DFT results

A neutral Bi-on-Pd antisite (site 7 of 7) in Pd14CuBi [Amm2] (32-atom cell) was studied in r²SCAN, where its density of states within about 0.4 eV of the Fermi level equals 1.120 states/eV per atom.
Within PBEsol, a neutral zirconium-site vacancy in ZrCuGa [F-43m, no. 216] (supercell size: 48 atoms) is found to have a density of states within about 0.4 eV of the Fermi level of 0.491 states/eV per atom.
Within PBEsol, a neutral ruthenium-on-phosphorus antisite defect in Sc6RuP2 [P31m, no. 157] (supercell size: 27 atoms) is found to have a density of states within about 0.4 eV of the Fermi level of 0.999 states/eV per atom.
Zinc substituting for aluminum in Ca2AlO4 [I4/mmm, no. 139] (1 out of 5) was studied in r²SCAN, where its density of states within about 0.4 eV of the Fermi level equals 0.552 states/eV per atom.
Ga substituting for Pt in PtNi3 [Cmmm] (1 in 8) was studied in r²SCAN, where its density of states within about 0.4 eV of the Fermi level equals 1.033 states/eV per atom, its spin polarisation near the Fermi level equals -68.71 %, its net spin moment of the cell equals 20.29 μB and its largest spin moment on one atom equals 0.878 μB.
Ti2TaNbMo12 [I4/mmm] was studied in r²SCAN, where its density of states within about 0.4 eV of the Fermi level equals 0.622 states/eV per atom and its energy of mixing from TiNbMo6 and TiTaMo6 in the P4/mmm structure equals -0.204 meV/atom.
Within r²SCAN, RhPt2Cu8 [C2/m, no. 12] is found to have a density of states within about 0.4 eV of the Fermi level of 0.505 states/eV per atom.
Silver substituting for rhodium in Hf2RuRh [Fm-3m, no. 225] (1 out of 8) was studied in AM05, where its density of states within about 0.4 eV of the Fermi level equals 0.715 states/eV per atom.
Within HSE03, nickel substituting for palladium (14-fold site) in Mg2Pd4In3 [P-3m1, no. 164] (1 out of 16) is found to have a density of states within about 0.4 eV of the Fermi level of 0.308 states/eV per atom.
Neutral interstitial titanium in Ti7MoC4 [R3m, no. 160] (supercell size: 24 atoms) was studied in HSE06, where its density of states within about 0.4 eV of the Fermi level equals 0.423 states/eV per atom.
A neutral germanium-on-aluminum antisite defect (next to 3 Ge and 1 Pt) in Y2PtAl6Ge4 [R-3m, no. 166] (supercell size: 52 atoms) was studied in HSE06, where its density of states within about 0.4 eV of the Fermi level equals 0.228 states/eV per atom.
Within r2SCAN+SOC, neutral nitrogen at an interstitial site in Au2Cu [P-62m, no. 189] (supercell size: 27 atoms) is found to have a density of states within about 0.4 eV of the Fermi level of 0.305 states/eV per atom.